Computed values

r²SCAN gives W2TaSi6 (space group C2/m) a DOS near E_F (about ±0.4 eV) of 0.209 states/eV per atom.
r²SCAN predicts that the dicesium selenide (001) surface (space group Pnma) (thickness t = 16.0 Å) has an electron affinity (EA) of 0.81 eV.